Crystal  Symmetry  System  Method  Remark  Result
RhBaSbO6  P312  sulfur atom occupying an oxygen lattice site (S_O), doped with 16.7% sulfur  PBEsol+DMFT  -  largest lasting moment of a d shell in the paramagnet 0.903 μB; largest instantaneous moment of a d shell 1.618 μB
intermetallic ScFe6Sn6  P6/mmm  bismuth atom occupying a tin lattice site (Bi_Sn) (site 3 of 3), site fraction 1/18  PBEsol+DMFT  -  largest lasting moment of a d shell in the paramagnet 1.520 μB; largest instantaneous moment of a d shell 2.166 μB
CaMnFeC2  Fdd2  -  PBEsol+DMFT  -  largest lasting moment of a d shell in the paramagnet 0.434 μB; largest instantaneous moment of a d shell 1.902 μB; mass enhancement of the quasiparticles 1.455
VHf2CN2  P3m1  zirconium atom occupying a hafnium lattice site (Zr_Hf) (next to 6 N), site fraction 1/8  PBEsol+DMFT  doubtful: the cells may differ in a second way, such as a distortion that only some of them made, so their differences needn't come from the stated change  largest lasting moment of a d shell in the paramagnet 0.464 μB; largest instantaneous moment of a d shell 1.844 μB
GeCr2VSe6  R3  -  PBEsol+DMFT  -  largest lasting moment of a d shell in the paramagnet 3.278 μB; largest instantaneous moment of a d shell 3.500 μB
zirconium vanadium antimonide (Zr6VSb2)  P-62m  -  PBEsol+DMFT  -  largest lasting moment of a d shell in the paramagnet 0.213 μB; largest instantaneous moment of a d shell 1.908 μB; mass enhancement of the quasiparticles 1.054
intermetallic Co2Pt5Ni3  C2/m  -  PBEsol+DMFT  -  largest lasting moment of a d shell in the paramagnet 1.361 μB; largest instantaneous moment of a d shell 1.825 μB; mass enhancement of the quasiparticles 2.279
MoTa2Si2C5  P3m1  niobium atom occupying a tantalum lattice site (Nb_Ta) (site 1 of 2), doped with 25% niobium  PBEsol+DMFT  -  largest lasting moment of a d shell in the paramagnet 0.256 μB; largest instantaneous moment of a d shell 1.751 μB